DFT results

Compound	Space group	Case	Theory	Result
AgPb2Br5	C2/c, no. 15	at 1 GPa	DFT (r2SCAN)	first-shell Pb bond distance (max.) 3.475 Å; relative change in volume ΔV/V_0 -2.972 %
MnAgZnIn	P4mm, no. 99	-1.5% uniaxial strain along [110]	DFT (r2SCAN)	lowest ω_opt(Γ) (< 0 if imaginary) 73.39 cm^-1